Simulation summary

r2SCAN gives Tb2OsB6 (Pbam, No. 55) (remark: 4f levels left out) a calculated band gap including spin-orbit coupling of 0.00 eV.
r2SCAN gives Ba5Mg4Ga (P4/mmm, No. 123) a mean atoms-in-molecules (AIM) basin volume for Ba of 35.1 Å³, a mean atoms-in-molecules (AIM) basin volume for Mg of 45.7 Å³ and a mean atoms-in-molecules (AIM) basin volume for Ga of 42.5 Å³.
r2SCAN gives K9Y3Si12O32F2 (P-1, No. 2) a Pugh's ratio B/G of 1.72, a longitudinal sound velocity v_L of 6.05 km/s, a transverse sound velocity of 3.46 km/s, a mean acoustic wave velocity of 3.84 km/s, a Θ_D of 463 K and a minimum lattice thermal conductivity κ_min of 1.2 W/(m K).
r2SCAN gives Zr2Pd2Bi (P4/mbm, No. 127) an average QTAIM charge of Zr of 1.63 e, an average QTAIM charge of Pd of -1.38 e and an average QTAIM charge of Bi of -0.49 e.
r2SCAN gives CaMgSc4S8 (R3m, No. 160) a valence-band separation E_v1 − E_v2 of 0.00 eV.
r²SCAN shifted to the HSE06 gap predicts that KEu(SO4)2 (P-1, No. 2) has an E_onset (direct absorption, α = 1/μm) of 2.78 eV, a calculated offset of the absorption onset above the band gap of 0.04 eV, an E_onset (direct absorption, α = 10/μm) of 2.87 eV, an α_direct at λ = 589 nm of 0.00 per μm and an ideal solar cell efficiency for a 0.5 μm thick absorber with direct absorption only of 7.3 %.
r²SCAN+U gives CrTaO4 (P2/c, No. 13) an electric field gradient V_zz at Cr of -0.31 ×10²¹ V/m², a (V_xx − V_yy)/V_zz at the Cr site of 0.26, a magnitude of e²qQ/h at the Cr site of 1.12 MHz, a highest nuclear quadrupole resonance frequency of chromium of 0.566 MHz, an electric field gradient V_zz at Ta of 16.5 ×10²¹ V/m² and a (V_xx − V_yy)/V_zz at the Ta site of 0.30.
r2SCAN predicts that HfRh2Cu (P4/mmm, No. 123) has a G of 89.1 GPa, a tensile modulus of 234 GPa, a Poisson's ratio (μ) of 0.31, a calculated density of 12.8 g/cm^3, a bulk modulus of 209 GPa and an A^U of 0.53.